| crystal | system | theory | remark | result | measured |
|---|---|---|---|---|---|
| Al on GaAs(110) | - | r2SCAN with HSE06 band edges | this method failed a lab check: a barrier's change between two contacts on one III–V crystal; this method failed a lab check: a barrier's change between two nitrides or other such compounds on Si or Ge | Schottky barrier Φn 0.63 eV; Schottky barrier Φp 0.60 eV | Al on GaAs: Schottky barrier for electrons 0.8 eV (n-type, approximate, nearly independent of gate metal), Schottky barrier for holes 0.6 eV (p-type, approximate) |
| interface between amorphous Ta₀.₉La₀.₁O₂.₄ and GaSb | - | dielectric-dependent PBE0 | a learned potential made the glass; this method failed its lab check | theoretical insulator band gap 5.572 eV | - |
| Fm-3m HfN(100) on P-3m1 CaMg2N2(0001) | - | r2SCAN+rVV10 with HSE06 band edges | this method failed a lab check: a barrier's change between two metals on one substrate | Schottky barrier Φn 0.43 eV; Schottky barrier Φp 2.88 eV | - |
| Li as an interstitial at the interface of Ge on Si(001) | 1.69×10¹⁴ per cm² | HSE06 hybrid DFT | - | energy of an interstitial in bulk Si relative to the main interface site 0.01 eV; relative energy of the interface interstitial (main interface site as zero) 0.00 eV; energy of an interstitial in bulk Ge relative to the main interface site 0.09 eV | - |